{"formula": "AlRhU", "sg": "P-62m", "xc": "DFT (r2SCAN)", "dNN(Rh–Al) [Å]": 2.61, "dNN(U–Rh) [Å]": 2.91}
{"formula": "Nb16Li15O48", "sg": "R3", "xc": "hybrid DFT (HSE06)", "calculated band gap [eV]": 0.00}
{"formula": "AgTeSe3", "sg": "C2/m", "xc": "r2SCAN+rVV10", "⟨q_Bader⟩(Ag) [e]": 0.34, "⟨q_Bader⟩(Te) [e]": 0.59, "⟨q_Bader⟩(Se) [e]": -0.31}
{"formula": "Cu4CoS4", "sg": "I-42m", "xc": "DFT (r2SCAN)", "Cu 3d partial density of states at the Fermi level per eV per Cu atom": 0.054, "Co 3d partial density of states at the Fermi level per eV per Co atom": 0.41, "S 3p partial density of states at the Fermi level per eV per S atom": 0.090}
{"formula": "Y7C2NI12", "sg": "P-1", "xc": "hybrid DFT (HSE06)", "calculated minimum direct band gap [eV]": 1.70, "calculated fundamental gap including spin–orbit effects [eV]": 1.67, "calculated minimum direct band gap with spin-orbit coupling [eV]": 1.69}
{"formula": "YMn8Fe4", "sg": "Cm", "xc": "DFT (r2SCAN)", "plasma energy [eV]": 1.66, "square root of the mean-square Fermi velocity [×10⁵ m/s]": 1.43, "ρ0λ product [×10⁻¹⁶ Ω m²]": 27.5, "ωp,min [eV]": 1.30, "max. plasma freq. [eV]": 2.07, "product of resistivity and electron mean free path along the most favourable axis [×10⁻¹⁶ Ω m²]": 18.7}
{"formula": "BaAl2S4", "sg": "I422", "xc": "hybrid DFT (HSE06)", "calculated minimum direct band gap [eV]": 4.94, "calculated fundamental gap including spin–orbit effects [eV]": 4.93, "expt.": "BaAl2S4 (cubic, Pa-3): band gap 4.1 eV"}
{"formula": "ordered KI0.25Cl0.75", "sg": "Cmmm", "xc": "r2SCAN+rVV10", "cell volume per atom [Å³/atom]": 33.5}
{"formula": "Y5ScN6", "sg": "C2/m", "xc": "r2SCAN shifted to the HSE06 gap", "RI (long-wavelength limit)": 2.89, "high-frequency relative permittivity": 8.37, "index of refraction n for 589 nm light": 3.12, "optical birefringence (λ → ∞)": 0.008, "birefringence Δn at 589 nm": 0.064, "direct absorption onset at α = 1 μm⁻¹ [eV]": 1.58}
{"formula": "RbLuSe2O8", "sg": "C2/m", "xc": "DFT (r2SCAN)", "formation energy [eV/atom]": -1.68}
{"formula": "Cu2PtPd2Mn2", "sg": "C2/m", "xc": "DFT (r2SCAN)", "ρλ along the worst axis [×10⁻¹⁶ Ω m²]": 31.0}
{"formula": "CoZnAg2F6", "sg": "P2_1/c", "xc": "r2SCAN+U", "B/G ratio": 3.94, "P-wave velocity VP [km/s]": 4.70, "shear wave velocity [km/s]": 2.05, "mean sound speed [km/s]": 2.31, "Debye temperature TD [K]": 296, "glass limit of κ_lat [W/m·K]": 0.91}
{"formula": "Au3Ag7Sb", "sg": "P3m1", "xc": "DFT (r2SCAN)", "shortest Ag–Ag bond length [Å]": 2.84, "dNN(Ag–Au) [Å]": 2.86, "shortest Au–Au bond length [Å]": 2.86, "dNN(Au–Sb) [Å]": 2.88}
{"formula": "Nb3CaSe6", "sg": "P6_3/mcm", "xc": "DFT (r2SCAN)", "real part ε1 of the complex permittivity for 633 nm light": 16, "absorptive part ε2 of the complex permittivity for 633 nm light": 5.7}
{"formula": "W4V5Nb2", "sg": "P-1", "xc": "DFT (r2SCAN)", "wavelength of the dip in R(λ) [nm]": 400, "reflectivity at the dip wavelength [%]": 53}
{"formula": "CoYKBr6", "sg": "C2", "xc": "r2SCAN+U+rVV10 shifted to the HSE06 gap", "refractive index n in the crystallographic c direction at λ = 589 nm": 1.82, "index of refraction along b at a wavelength of 589 nm": 1.85, "a-axis refractive index at 589 nm": 1.86}